Calculated properties

We ran r2SCAN+rVV10 on RuO4 on the aminated (001) surface of monoclinic HfO2, carrying 3.8 bridging NH2 and 3.8 bridging OH groups per nm² (coverage 0.95 × 10¹⁴ cm⁻², molecular state) (remark: the surface is metastable, as it has a lower form) and found that its closest bonding distance of adsorbate O to surface Hf is 2.38 Å, its smallest H-acceptor separation among surface-donated N-H···O hydrogen bonds is 2.12 Å and its largest Ru-O bond length change, adsorbed minus free molecule is 0.025 Å.